Relaxed structures from a DFT study of dicobalt hexacarbonyl tert-butylacetylene adsorbed on Si(100)-(2×1), with one Cl on each dimer atom

They can include metastable forms and reference structures, such as a clean host or a free molecule. Learned potentials proposed many of the starting structures, and made any amorphous part.

A slab (C12Cl16Co2H42O6Si112), relaxed in r2SCAN+rVV10 with the first 64 atoms held:
190
Lattice="15.3747 0 0 0 15.3747 0 0 0 35" pbc="T T F"
H 1.139 0 5.004
H 2.705 0 5.004
H 4.983 0 5.004
H 6.548 0 5.004
H 8.826 0 5.004
H 10.392 0 5.004
H 12.67 0 5.004
H 14.236 0 5.004
H 1.137 3.844 5
H 2.707 3.844 5
H 4.981 3.844 5
H 6.55 3.844 5
H 8.824 3.844 5
H 10.394 3.844 5
H 12.668 3.844 5
H 14.238 3.844 5
H 1.139 7.687 5.004
H 2.705 7.687 5.004
H 4.983 7.687 5.004
H 6.548 7.687 5.004
H 8.826 7.687 5.004
H 10.392 7.687 5.004
H 12.67 7.687 5.004
H 14.236 7.687 5.004
H 1.137 11.531 5
H 2.707 11.531 5
H 4.981 11.531 5
H 6.55 11.531 5
H 8.824 11.531 5
H 10.394 11.531 5
H 12.668 11.531 5
H 14.238 11.531 5
Si 0 0 5.927
Si 3.844 0 5.927
Si 7.687 0 5.927
Si 11.531 0 5.927
Si 0 3.844 5.927
Si 3.844 3.844 5.927
Si 7.687 3.844 5.927
Si 11.531 3.844 5.927
Si 0 7.687 5.927
Si 3.844 7.687 5.927
Si 7.687 7.687 5.927
Si 11.531 7.687 5.927
Si 0 11.531 5.927
Si 3.844 11.531 5.927
Si 7.687 11.531 5.927
Si 11.531 11.531 5.927
Si 0 1.922 7.286
Si 3.844 1.922 7.286
Si 7.687 1.922 7.286
Si 11.531 1.922 7.286
Si 0 5.766 7.286
Si 3.844 5.766 7.286
Si 7.687 5.766 7.286
Si 11.531 5.766 7.286
Si 0 9.609 7.286
Si 3.844 9.609 7.286
Si 7.687 9.609 7.286
Si 11.531 9.609 7.286
Si 0 13.453 7.286
Si 3.844 13.453 7.286
Si 7.687 13.453 7.286
Si 11.531 13.453 7.286
Si 1.922 1.953 8.644
Si 5.765 1.952 8.643
Si 9.609 1.952 8.642
Si 13.453 1.952 8.644
Si 1.921 5.736 8.644
Si 5.765 5.736 8.643
Si 9.609 5.736 8.642
Si 13.453 5.736 8.644
Si 1.921 9.64 8.644
Si 5.765 9.642 8.643
Si 9.61 9.641 8.642
Si 13.453 9.639 8.645
Si 1.922 13.422 8.644
Si 5.765 13.421 8.643
Si 9.609 13.421 8.642
Si 13.453 13.422 8.644
Si 1.921 0 9.924
Si 5.765 -0.001 9.923
Si 9.611 -0.001 9.921
Si 13.455 0 9.924
Si 1.92 7.688 9.924
Si 5.764 7.689 9.922
Si 9.611 7.689 9.921
Si 13.454 7.687 9.926
Si 1.92 3.844 10.078
Si 5.764 3.844 10.074
Si 9.611 3.844 10.074
Si 13.455 3.844 10.079
Si 1.921 11.531 10.08
Si 5.765 11.531 10.08
Si 9.61 11.531 10.079
Si 13.453 11.531 10.081
Si 3.843 -0.001 11.246
Si 3.842 7.69 11.245
Si 7.687 7.693 11.24
Si 11.53 7.688 11.247
Si 7.688 15.371 11.242
Si 11.532 15.372 11.245
Si 0.001 0.002 11.25
Si 0 7.686 11.251
Si 0 3.844 11.48
Si 3.842 3.845 11.472
Si 7.687 3.844 11.466
Si 11.532 3.844 11.473
Si 0 11.531 11.479
Si 3.843 11.532 11.478
Si 7.688 11.532 11.476
Si 11.531 11.53 11.478
Si 0 1.83 12.735
Si 3.841 1.831 12.723
Si 7.69 1.83 12.714
Si 11.534 1.829 12.721
Si -0.001 5.857 12.736
Si 3.842 5.859 12.723
Si 7.687 5.859 12.711
Si 11.532 5.857 12.726
Si -0.001 9.515 12.732
Si 3.843 9.517 12.729
Si 7.688 9.517 12.727
Si 11.53 9.516 12.731
Si 0 13.547 12.731
Si 3.843 13.546 12.73
Si 7.688 13.546 12.728
Si 11.531 13.546 12.729
Si 1.925 1.211 13.946
Si 5.768 1.21 13.922
Si 9.61 1.211 13.927
Si 13.45 1.212 13.947
Si 1.925 6.476 13.946
Si 5.769 6.481 13.924
Si 9.604 6.475 13.928
Si 13.449 6.475 13.949
Si 1.922 8.896 13.945
Si 5.767 8.898 13.941
Si 9.608 8.894 13.943
Si 13.452 8.895 13.945
Si 1.922 14.166 13.944
Si 5.767 14.167 13.942
Si 9.609 14.167 13.943
Si 13.452 14.166 13.944
Cl 1.94 1.916 15.882
Cl 5.779 1.925 15.859
Cl 9.603 1.927 15.859
Cl 13.43 1.913 15.88
Cl 1.942 5.77 15.881
Cl 5.777 5.775 15.86
Cl 9.58 5.762 15.86
Cl 13.428 5.774 15.882
Cl 1.925 9.599 15.879
Cl 5.772 9.58 15.881
Cl 9.602 9.58 15.883
Cl 13.45 9.6 15.879
Cl 1.924 13.463 15.879
Cl 5.771 13.488 15.884
Cl 9.603 13.483 15.883
Cl 13.45 13.462 15.878
H 7.641 3.767 17.218
H 4.636 3.995 17.838
C 7.661 3.745 18.297
O 7.744 0.042 18.432
H 5.19 1.646 18.64
O 6.895 7.404 18.745
O 11.341 2.523 18.842
C 8.04 1.043 18.9
C 4.558 4.336 18.872
H 4.845 5.389 18.911
O 10.978 5.774 18.891
C 10.238 2.543 19.141
C 7.419 6.452 19.101
H 3.513 4.26 19.179
C 9.913 5.472 19.173
C 6.869 3.639 19.376
Co 8.514 2.579 19.595
Co 8.253 5.013 19.644
C 5.025 2.009 19.655
C 5.435 3.482 19.799
H 3.962 1.905 19.885
H 5.589 1.378 20.344
C 5.23 3.92 21.25
C 8.441 2.206 21.337
H 5.43 4.986 21.368
C 8.213 5.243 21.412
H 4.199 3.731 21.552
H 5.887 3.369 21.925
O 8.374 1.961 22.451
O 8.194 5.383 22.545

A slab (C12Cl16Co2H42O6Si112), relaxed in r2SCAN+rVV10 with the first 64 atoms held:
190
Lattice="15.3747 0 0 0 15.3747 0 0 0 35" pbc="T T F"
H 1.139 0 5.004
H 2.705 0 5.004
H 4.983 0 5.004
H 6.548 0 5.004
H 8.826 0 5.004
H 10.392 0 5.004
H 12.67 0 5.004
H 14.236 0 5.004
H 1.137 3.844 5
H 2.707 3.844 5
H 4.981 3.844 5
H 6.55 3.844 5
H 8.824 3.844 5
H 10.394 3.844 5
H 12.668 3.844 5
H 14.238 3.844 5
H 1.139 7.687 5.004
H 2.705 7.687 5.004
H 4.983 7.687 5.004
H 6.548 7.687 5.004
H 8.826 7.687 5.004
H 10.392 7.687 5.004
H 12.67 7.687 5.004
H 14.236 7.687 5.004
H 1.137 11.531 5
H 2.707 11.531 5
H 4.981 11.531 5
H 6.55 11.531 5
H 8.824 11.531 5
H 10.394 11.531 5
H 12.668 11.531 5
H 14.238 11.531 5
Si 0 0 5.927
Si 3.844 0 5.927
Si 7.687 0 5.927
Si 11.531 0 5.927
Si 0 3.844 5.927
Si 3.844 3.844 5.927
Si 7.687 3.844 5.927
Si 11.531 3.844 5.927
Si 0 7.687 5.927
Si 3.844 7.687 5.927
Si 7.687 7.687 5.927
Si 11.531 7.687 5.927
Si 0 11.531 5.927
Si 3.844 11.531 5.927
Si 7.687 11.531 5.927
Si 11.531 11.531 5.927
Si 0 1.922 7.286
Si 3.844 1.922 7.286
Si 7.687 1.922 7.286
Si 11.531 1.922 7.286
Si 0 5.766 7.286
Si 3.844 5.766 7.286
Si 7.687 5.766 7.286
Si 11.531 5.766 7.286
Si 0 9.609 7.286
Si 3.844 9.609 7.286
Si 7.687 9.609 7.286
Si 11.531 9.609 7.286
Si 0 13.453 7.286
Si 3.844 13.453 7.286
Si 7.687 13.453 7.286
Si 11.531 13.453 7.286
Si 1.922 1.952 8.642
Si 5.766 1.952 8.642
Si 9.61 1.952 8.643
Si 13.453 1.952 8.644
Si 1.922 5.737 8.642
Si 5.766 5.737 8.642
Si 9.61 5.736 8.643
Si 13.453 5.736 8.644
Si 1.922 9.641 8.644
Si 5.766 9.642 8.644
Si 9.609 9.641 8.644
Si 13.453 9.64 8.645
Si 1.922 13.421 8.643
Si 5.765 13.421 8.644
Si 9.61 13.421 8.644
Si 13.453 13.421 8.644
Si 9.612 -0.001 9.923
Si 13.451 -0.001 9.924
Si 1.921 7.689 9.923
Si 5.767 7.69 9.923
Si 9.611 7.688 9.925
Si 13.453 7.688 9.926
Si 1.921 15.373 9.922
Si 5.766 15.373 9.922
Si 1.92 3.845 10.073
Si 5.768 3.845 10.073
Si 9.612 3.845 10.076
Si 13.451 3.844 10.077
Si 1.922 11.531 10.082
Si 5.765 11.531 10.083
Si 9.609 11.531 10.082
Si 13.454 11.531 10.083
Si 11.531 0.001 11.25
Si 0.001 7.688 11.248
Si 3.844 7.692 11.244
Si 7.688 7.69 11.246
Si -0.001 15.371 11.244
Si 3.843 15.372 11.243
Si 7.689 15.371 11.243
Si 11.531 7.687 11.251
Si 3.844 3.847 11.464
Si 7.69 3.846 11.468
Si 11.531 3.844 11.478
Si 15.373 3.845 11.47
Si 0.002 11.53 11.482
Si 3.843 11.531 11.483
Si 7.687 11.531 11.48
Si 11.531 11.531 11.48
Si 3.842 1.834 12.713
Si 7.695 1.831 12.713
Si 11.531 1.831 12.732
Si 15.369 1.83 12.717
Si -0.001 5.856 12.726
Si 3.845 5.858 12.715
Si 7.691 5.858 12.722
Si 11.531 5.858 12.733
Si 0.003 9.514 12.735
Si 3.843 9.514 12.735
Si 7.688 9.515 12.732
Si 11.531 9.515 12.732
Si 0.001 13.547 12.733
Si 3.843 13.549 12.734
Si 7.688 13.547 12.732
Si 11.531 13.547 12.732
Si 1.919 1.222 13.924
Si 5.769 1.219 13.913
Si 9.607 1.214 13.945
Si 13.455 1.213 13.946
Si 1.925 6.466 13.933
Si 5.766 6.475 13.928
Si 9.607 6.474 13.947
Si 13.455 6.475 13.946
Si 5.766 8.893 13.946
Si 9.609 8.894 13.946
Si 13.454 8.895 13.946
Si 1.922 14.177 13.946
Si 5.766 14.176 13.944
Si 9.61 14.169 13.945
Si 13.453 14.168 13.945
Si 1.923 8.887 13.952
Cl 1.903 1.955 15.849
Cl 5.78 1.954 15.842
Cl 9.586 1.925 15.875
Cl 13.471 1.917 15.879
Cl 1.944 5.73 15.858
Cl 5.758 5.76 15.861
Cl 9.588 5.764 15.877
Cl 13.464 5.769 15.879
Cl 1.927 9.565 15.893
Cl 5.764 9.573 15.887
Cl 9.607 9.596 15.881
Cl 13.454 9.595 15.881
Cl 1.929 13.502 15.892
Cl 5.761 13.514 15.895
Cl 9.606 13.468 15.881
Cl 13.454 13.465 15.88
H 3.988 3.744 17.213
H 3.771 0.714 17.797
C 4.039 3.739 18.29
O 7.731 3.848 18.297
H 6.145 1.255 18.537
C 3.465 0.62 18.84
O 0.4 2.978 18.773
C 6.748 4.125 18.812
H 2.412 0.9 18.916
O 5.277 7.43 18.948
O 2.033 7.049 18.983
C 1.356 3.49 19.138
H 3.556 14.946 19.132
C 2.338 5.979 19.238
C 5.26 6.314 19.187
C 4.171 2.928 19.351
C 5.813 1.084 19.561
Co 5.237 4.571 19.573
Co 2.805 4.31 19.675
H 5.924 0.019 19.78
C 4.343 1.489 19.752
H 6.463 1.642 20.237
C 3.948 1.266 21.211
C 5.661 4.446 21.3
H 2.887 1.465 21.364
C 2.623 4.248 21.448
H 4.143 0.229 21.493
H 4.519 1.911 21.881
O 5.942 4.345 22.403
O 2.517 4.217 22.585
